DFT results

Task: estimate the a mean-field microkinetic model on rev-vdW-DF2 (worse than guessing on published processes) result for thermal ALD of Rh on Rh(111) from Rh(Me-amd)(CO)2, then N2O (doses: 10 Pa for 2 s then 100 Pa for 10 s, with 5 s purges, Me-amd: N,N'-dimethylacetamidinate) (remark: this model missed its lab check; the model has no sink for the precursor's carbon, so any that stays limits growth; no growth of Rh, with solid C favoured; that may be false, as this functional puts deposition too far uphill).
Answer: net Rh loading per cycle at T = 100 °C 0.00 atoms/nm²